Simulation summary

Calculations on a (100) slab of CoPtSi₂ (Pmn2₁, orthorhombic) (5.1 Å thin film) with PBEsol yield a mean nearest-neighbour distance of 2.258 Å, a distance between the top and bottom atomic planes of the slab of 3.425 Å and a shortest interatomic distance of 2.201 Å.

Calculations on a (10-10) slab of hcp copper (6.6 Å thin film) with PBEsol yield a mean nearest-neighbour distance of 2.469 Å, a distance between the top and bottom atomic planes of the slab of 4.903 Å and a shortest interatomic distance of 2.457 Å.

With r²SCAN+D3(BJ), we obtain for a sheet of Sn2SSe3 (Pc) (2 layers) a mean nearest-neighbour distance of 2.644 Å, a thickness between the outermost atoms of 9.369 Å and a mean layer spacing of 6.185 Å.

Calculations on a (001) slab of orthorhombic SrCuO₂ (5.9 Å thin film) with PBEsol yield a mean nearest-neighbour distance of 2.022 Å, a distance between the top and bottom atomic planes of the slab of 3.925 Å and a shortest interatomic distance of 1.840 Å.

With PBE, we obtain for a (110) slab of CoCu₂ (Fm-3m, cubic) (9.8 Å thin film) a mean nearest-neighbour distance of 2.372 Å, a distance between the top and bottom atomic planes of the slab of 8.153 Å and a shortest interatomic distance of 2.348 Å.

With PBE, we obtain for a (010) slab of PdSn (Pnma, orthorhombic) (4.0 Å thin film) a mean nearest-neighbour distance of 2.718 Å, a distance between the top and bottom atomic planes of the slab of 3.088 Å and a shortest interatomic distance of 2.718 Å.

Calculations on the (11-20) surface of Y2C electride (R-3m) (10.7 Å film) with r2SCAN yield a mean nearest-neighbour distance of 2.342 Å, a distance between the top and bottom atomic planes of the slab of 8.979 Å and a shortest interatomic distance of 2.286 Å.

Calculations on a (110)-oriented film of lithium metal (≈10 Å thick, Li → Ag substitution at the outermost Li sites) with PBEsol yield a mean nearest-neighbour distance of 2.574 Å, a thickness between the outermost atoms of 6.353 Å and a nearest-neighbour separation between a substitutional atom and the host film of 2.574 Å.

With PBEsol, we obtain for a (110) slab of WNi (P4/mmm, tetragonal) (7.5 Å thin film) a mean nearest-neighbour distance of 2.523 Å, a distance between the top and bottom atomic planes of the slab of 5.498 Å and a shortest interatomic distance of 2.483 Å.

With r2SCAN, we obtain for a (11-20) slab of θ-tantalum nitride (8.8 Å thin film) a mean nearest-neighbour distance of 2.155 Å, a distance between the top and bottom atomic planes of the slab of 7.183 Å and a shortest interatomic distance of 2.058 Å.

With PBEsol, we obtain for the (001) surface of TeO2 (P43212) (5.6 Å film) a mean nearest-neighbour distance of 1.891 Å, a distance between the top and bottom atomic planes of the slab of 4.070 Å and a shortest interatomic distance of 1.830 Å.

With PBE+D3(BJ), we obtain for a nanosheet of ZrTiP₂Cl₂ (Pmm2, orthorhombic) (layer number N = 1) a mean nearest-neighbour distance of 2.499 Å, a thickness between the outermost atoms of 5.404 Å, a length of lattice vector a of 3.541 Å and a b-axis length of 5.012 Å.